Calculated properties

1. IrCrCuO₆ [Cc, monoclinic], Mössbauer hyperfine parameters of 193Ir: r2SCAN meta-GGA δIS (Ir, rel. to Ir metal) 0.44 mm/s
2. Cu₃Ba₂O₅ [Immm, orthorhombic]: HSE06 hybrid DFT largest magnitude of the magnetisation integrated over one Cu-centred atomic sphere 0.68 μB, largest magnitude of the magnetisation integrated over one O-centred atomic sphere 0.12 μB
3. Au2SiTe3 [Imm2]: r²SCAN+rVV10 L* (CIELAB colour) 66, CIELAB a* 2, b* (CIELAB color) 0.00, CIELAB chroma 2
4. V₃P₄O₁₆ [P2₁/c, monoclinic]: r²SCAN+U volume 13 Å3/atom
5. K2PaOsO6 [Fm-3m]: r2SCAN meta-GGA average electron effective mass 1.10 m0
6. Ni₂MgO₄ [Pnma, orthorhombic]: HSE06 hybrid DFT calculated energy gap for one spin direction 3.76 eV
7. FeTlI₃ [Pnma, orthorhombic]: HSE06 hybrid DFT largest magnitude of the magnetisation integrated over one Fe-centred atomic sphere 3.63 μB
8. Tm₃HoRb₄Se₈ [R3̄m, rhombohedral]: r²SCAN+rVV10 ab-plane hole mass 0.49 m0, effective hole mass along the crystallographic c axis 3.6 m0
9. AuRbH [Cmmm, orthorhombic]: HSE06 hybrid DFT calculated bandgap energy 0.8 eV
10. AlLaGeO₅ [C2/c, monoclinic]: r2SCAN meta-GGA Al quadrupolar coupling constant CQ (absolute value) 16.9 MHz, highest Al NQR frequency 4.88 MHz, main component Vzz of the EFG tensor at Ge 3.04 ×10²¹ V/m², electric field gradient asymmetry η at the germanium nucleus 0.04, Ge quadrupolar coupling constant CQ (absolute value) 14.4 MHz, highest Ge NQR frequency 2.40 MHz
11. AuCaSb [P6₃/mmc, hexagonal]: r2SCAN meta-GGA density of states at the Fermi level with spin-orbit coupling 0.03 per eV per atom
12. Sn₃PdCa₃Ge₂ [P6̄2m, hexagonal]: r2SCAN meta-GGA heat of formation -0.6 eV per atom